Calculated properties

Formula & Symmetry & Functional & Calculated band gap [eV] \\
\hline
Na3Fe4CrO9 & C2/c & r²SCAN+rVV10 & 1.87 \\